Simulation summary

| formula | space group | case | functional | paramagnetic gap from the DMFT optics calculation [eV] | DMFT reflectance at 633 nm [%] | α(633 nm) from DMFT [per μm] | photon energy at which an insulator's DMFT absorption coefficient reaches 5 μm⁻¹ [eV] | solar-weighted absorptance of the 200-nm-thick insulator film from dynamical mean-field theory [%] |
|---|---|---|---|---|---|---|---|---|
| calcite-type FeBO3 | R-3c | j: 0.5, double counting: following, bands: pbesol, kelvin: 600, wavelength: 633 | PBEsol+DMFT at 600 K with J = 0.5 eV and no U on the anions | 0.3 | 23 | 17.5 | 0.9 | 86 |
| monoclinic CoP2O7 | #14 | double counting: following, bands: pbesol, kelvin: 600, wavelength: 633 | PBEsol+DMFT at 600 K with a U on the anions | 0.3 | 17 | 8.7 | 1.8 | 59 |